First-principles data

Formula; Symmetry; Case; Method; Result
HfRhSi; Pnma; (001) surface, 11.1 Å film; r2SCAN+SOC; DOS within ~0.2 eV of EF 0.738 states/eV per atom
CoRh2Te4; -; (001) film, about 12 Å thick (on the ordered crystal's own axes); PBEsol; "DOS within ~0.2 eV of EF 0.745 states/eV per atom; maximum atom-resolved spin moment 0.000 μ_B"
orthorhombic Y2PdAuAl4; Amm2; (010) surface, 4.3 Å film; HSE06; DOS within ~0.2 eV of EF 0.465 states/eV per atom
Sr2Ag; -; (101) film, about 10 Å thick; SOGGA; DOS within ~0.2 eV of EF 0.872 states/eV per atom